Computed values

[first-order quasi-harmonic phonons in HSE06 (with r²SCAN's k-mesh correction)] Sc₂NiIn₈ (space group P4/mmm, no. 123): absolute ratio of negative- to positive-Grüneisen mode contributions to thermal expansion at 300 K (HSE06) = 0.00 %